Calculated properties

With r²SCAN+rVV10, we obtain for the band of the Hf-O stretch of OH bonded to two Hf (mixed with the skeletal bend at Hf bonded to three Cl and two O; one mode per cell) at the reacting site after the step Hf-O-H* + HfCl4 → Hf-O-HfCl3* + HCl (earlier: HfCl4 binds at O-H and loses Cl as HCl, then H2O replaces the grafted group's Cl with OH, releasing HCl (three times)) on hydroxylated (101) face of α-cristobalite SiO₂ with 4.9 OH nm⁻² present as single silanols (in-plane cell area of 1.6 nm²) (remark: such values missed their lab check in r2SCAN+rVV10; the product may have lower forms) a vibrational frequency in the harmonic approximation of 525 1/cm.